| crystal | system | method | remark | initial-state energy on the reaction path, measured from the bare neutral dangling bond and isolated H2O [eV] |
|---|---|---|---|---|
| near-interface Si dangling-bond defect backed by one N and two C at nitrided SiO2 on 4H-SiC(11-20) | 0.6 Å into the 4H-SiC from interface 1, total charge 0, reaction: Si• + H2O → Si-OH + H | DFT-HSE06 | one path at one site in one model; the bonds that change differ from those named; the reactants have a lower arrangement; not checked against measurements | 0.05 |